Simulation summary

## the gas-phase reaction Zr(OMe)4(PMe3) → Zr(OMe)4 + PMe3
CCSD(T)//PBE0-D3(BJ) results
remark: not checked against measurements
bond dissociation enthalpy at 298 K: 43.9 kJ/mol

## the gas-phase reaction TiCl3(OCH2CF3) → TiCl3 + OCH2CF3
CCSD(T)//PBE0-D3(BJ) results
remark: not checked against measurements
bond dissociation enthalpy at 298 K: 403.1 kJ/mol

## gas-phase reaction AlCl(OiPr)2 → Al(OiPr)2 + Cl
CCSD(T)//PBE0-D3(BJ) results
remark: not checked against measurements
bond dissociation enthalpy at 298 K: 495.8 kJ/mol

## gas-phase reaction Ru(C6H6)(cod) → Ru(cod) + C6H6, cod: 1,5-cyclooctadiene
ωB97M(2)//PBE0-D3(BJ) results
remark: not checked against measurements; far from the other functionals
bond dissociation enthalpy at 298 K: 298.7 kJ/mol

## the gas-phase reaction TiCl(OiPr)3 → TiCl(OiPr)2 + OiPr
r²SCAN-D4//PBE0-D3(BJ) results
remark: not checked against measurements
bond dissociation enthalpy at 298 K: 410.1 kJ/mol

## the gas-phase reaction BMe2(acac) → BMe(acac) + Me, acac: acetylacetonato
PBE0-D3(BJ) results
remark: not checked against measurements
bond dissociation enthalpy at 298 K: 215.7 kJ/mol
reaction entropy at 298 K and 1 bar: 164 J/(mol K)

## gas-phase reaction Mo(MeCp)(CO)2(NO) → Mo(MeCp)(CO)2 + NO
PBE0-D3(BJ) results
remark: not checked against measurements; a ground state's spin is unsure
bond dissociation enthalpy at 298 K: 338.0 kJ/mol
reaction entropy at 298 K and 1 bar: 173 J/(mol K)

## the gas-phase reaction Pb(NH2)2 → Pb(NH2) + NH2
PBE0-D3(BJ) results
remark: not checked against measurements
bond dissociation enthalpy at 298 K: 247.8 kJ/mol
reaction entropy at 298 K and 1 bar: 144 J/(mol K)

## gas-phase reaction La(acnac)3 → La(acnac)2 + acnac, acnac: 4-methylamino-3-penten-2-onato
ωB97M-V//PBE0-D3(BJ) results
remark: not checked against measurements; the functionals disagree widely
bond dissociation enthalpy at 298 K: 494.7 kJ/mol
Gibbs energy of reaction at 298 K and 1 bar: 433 kJ/mol
Gibbs energy of reaction at 500 K and 1 bar: 388 kJ/mol
Gibbs energy of reaction at 700 K and 1 bar: 344 kJ/mol

## gas-phase reaction GeH2I2 → GeH2I + I
CCSD(T)//PBE0-D3(BJ) results
bond dissociation enthalpy at 298 K: 263.8 kJ/mol

## gas-phase reaction Ir(hfac)(CO)2 → Ir(hfac)(CO) + CO, hfac: hexafluoroacetylacetonato
PBE0-D3(BJ) results
remark: not checked against measurements
bond dissociation enthalpy at 298 K: 302.7 kJ/mol
reaction entropy at 298 K and 1 bar: 164 J/(mol K)

## the gas-phase reaction PH2(NHtBu) → PH2 + NHtBu
CCSD(T)//PBE0-D3(BJ) results
remark: not checked against measurements
bond dissociation enthalpy at 298 K: 298.0 kJ/mol

## the gas-phase reaction InH2(nPr) → InH2 + nPr
ωB97M(2)//PBE0-D3(BJ) results
remark: not checked against measurements
bond dissociation enthalpy at 298 K: 256.8 kJ/mol

## gas-phase reaction P(vinyl)3 → P(vinyl)2 + vinyl
ωB97M(2)//PBE0-D3(BJ) results
remark: not checked against measurements
bond dissociation enthalpy at 298 K: 316.1 kJ/mol

## gas-phase reaction La(guan)3 → La(guan)2 + guan, guan: N,N'-diisopropyl-2-dimethylamidoguanidinato
PBE0-D3(BJ) results
remark: not checked against measurements; the functionals disagree widely
bond dissociation enthalpy at 298 K: 462.0 kJ/mol
reaction entropy at 298 K and 1 bar: 240 J/(mol K)

## the gas-phase reaction SiH3 → SiH2 + H
ωB97M-V//PBE0-D3(BJ) results
bond dissociation enthalpy at 298 K: 280.2 kJ/mol
Gibbs energy of reaction at 298 K and 1 bar: 249 kJ/mol
Gibbs energy of reaction at 500 K and 1 bar: 227 kJ/mol
Gibbs energy of reaction at 700 K and 1 bar: 204 kJ/mol

## gas-phase reaction GeEtCl3 → GeEtCl2 + Cl
r²SCAN-D4//PBE0-D3(BJ) results
bond dissociation enthalpy at 298 K: 383.0 kJ/mol

## gas-phase reaction Ti(OMe)4(NH2Me) → Ti(OMe)4 + MeNH2
ωB97M-V//PBE0-D3(BJ) results
remark: not checked against measurements
bond dissociation enthalpy at 298 K: 56.6 kJ/mol
Gibbs energy of reaction at 298 K and 1 bar: 5 kJ/mol
Gibbs energy of reaction at 500 K and 1 bar: -29 kJ/mol
Gibbs energy of reaction at 700 K and 1 bar: -62 kJ/mol

## gas-phase reaction Nb(OMe)5 → Nb(OMe)4 + OMe
r²SCAN-D4//PBE0-D3(BJ) results
remark: not checked against measurements
bond dissociation enthalpy at 298 K: 370.0 kJ/mol

## the gas-phase reaction WF2(OH)4 → WF2(OH)3 + OH
r²SCAN-D4//PBE0-D3(BJ) results
remark: not checked against measurements
bond dissociation enthalpy at 298 K: 375.5 kJ/mol

## the gas-phase reaction Zr(iPr)(OMe)3 → Zr(OMe)3 + iPr
CCSD(T)//PBE0-D3(BJ) results
remark: not checked against measurements
bond dissociation enthalpy at 298 K: 262.1 kJ/mol

## gas-phase reaction TeH(NHMe) → TeH + NHMe
CCSD(T)//PBE0-D3(BJ) results
remark: not checked against measurements; spin-orbit coupling is treated only roughly
bond dissociation enthalpy at 298 K: 190.2 kJ/mol

## gas-phase reaction IrCl3 → IrCl2 + Cl
ωB97M(2)//PBE0-D3(BJ) results
remark: not checked against measurements; spin-orbit coupling is treated only roughly
bond dissociation enthalpy at 298 K: 246.0 kJ/mol

## the gas-phase reaction Cu(acac)(SMe2) → Cu(acac) + Me2S, acac: acetylacetonato
r²SCAN-D4//PBE0-D3(BJ) results
remark: this method missed its lab check
bond dissociation enthalpy at 298 K: 150.5 kJ/mol

## the gas-phase reaction PdCl2(PMe3)2 → PdCl(PMe3)2 + Cl
CCSD(T)//PBE0-D3(BJ) results
remark: not checked against measurements
bond dissociation enthalpy at 298 K: 360.9 kJ/mol

## gas-phase reaction AsMe2(iPr) → AsMe2 + iPr
ωB97M-V//PBE0-D3(BJ) results
bond dissociation enthalpy at 298 K: 248.8 kJ/mol
Gibbs energy of reaction at 298 K and 1 bar: 190 kJ/mol
Gibbs energy of reaction at 500 K and 1 bar: 150 kJ/mol
Gibbs energy of reaction at 700 K and 1 bar: 111 kJ/mol

## gas-phase reaction ZrF4(OMe2) → ZrF4 + Me2O
CCSD(T)//PBE0-D3(BJ) results
remark: not checked against measurements
bond dissociation enthalpy at 298 K: 88.3 kJ/mol

## gas-phase reaction SnF4(AsH3) → SnF4 + AsH3
r²SCAN-D4//PBE0-D3(BJ) results
remark: not checked against measurements
bond dissociation enthalpy at 298 K: 45.6 kJ/mol

## gas-phase reaction MoCl4 → MoCl3 + Cl
r²SCAN-D4//PBE0-D3(BJ) results
bond dissociation enthalpy at 298 K: 355.9 kJ/mol

## the gas-phase reaction ZrCl2(NMe2)2 → ZrCl(NMe2)2 + Cl
PBE0-D3(BJ) results
remark: not checked against measurements
bond dissociation enthalpy at 298 K: 500.4 kJ/mol
reaction entropy at 298 K and 1 bar: 128 J/(mol K)

## gas-phase reaction AlMe(NH2)2 → AlMe(NH2) + NH2
ωB97M(2)//PBE0-D3(BJ) results
remark: not checked against measurements
bond dissociation enthalpy at 298 K: 454.4 kJ/mol

## gas-phase reaction Pt(CO)3(PH3) → Pt(CO)2(PH3) + CO
PBE0-D3(BJ) results
remark: not checked against measurements
bond dissociation enthalpy at 298 K: 74.6 kJ/mol
reaction entropy at 298 K and 1 bar: 173 J/(mol K)